When S on N's site next to a vacancy of N in BN (F-43m) (charge +1, spin 1/2, about Cs symmetry, nucleus: B with 4 N at 1.55 to 1.56 Å, 2.48 Å from the atom with the most spin, mean of 3 alike) is calculated with hybrid DFT (HSE06) (remark: a lower, rearranged state exists; in a test radical the isotropic part was over 25% off the all-electron value), the isotropic ¹¹B hyperfine coupling a is 8.29 MHz and the axial ¹¹B hyperfine coupling b (A∥ = a + 2b) is 1.05 MHz.